First-principles data

* Ga2Al3P5 in I-4m2, at 3 GPa: HISS computed min. direct gap 2.555 eV